sillenite bismuth silicon oxide, (310) face, outermost layer Bi (out of Bi$_2$O$_3$), subsurface a half-occupied layer of O, 3 O, a half-occupied layer of O, O, BiO$_3$ (out of Bi$_2$O$_3$) and Bi$_2$O, from the bulk band edges; HSE06; ionization potential (IP) 5.75 eV
ordered In$_{0.5}$Al$_{0.5}$P (space group P$\bar{4}$m2), (001) face, outermost layer a half-occupied layer of In, subsurface P, from the bulk band edges; HSE06; ionization potential (IP) 5.16 eV
ordered Cd$_{0.5}$Zn$_{0.5}$Te$_{0.75}$Se$_{0.25}$ (space group C2), (11$\bar{1}$) face, outermost layer ZnTe, subsurface CdTe, from the bulk band edges; r²SCAN+rVV10; ionization potential (IP) 5.54 eV
Sr6Rh5O15 (space group R32), (21-31) surface, ending in O (out of RhO2) over Sr (out of SrO), half a plane of O, Rh, SrO, RhO, 2 O and RhO2, from the bulk band edges; r2SCAN; ionization potential (IP) 4.02 eV